Compound, Symmetry, Case, Method, Lowest Γ-point phonon frequency excluding acoustic modes (imaginary reported as negative) [cm-1]
CsCl-type CoGa, -, +1.6% strain applied along the [111] axis, DFT (PBE), 209.7
Sr₂HfZrO₆, No. 25, -, MACE-MPA-0 (machine-learned potential), 44.64
CaLuAl₄Ge₄, No. 10, -, SevenNet-0 (machine-learned potential), 46.56
Ag₃Cu₂NiSn₂, No. 6, -, PET-OMat-S (machine-learned potential), 40.23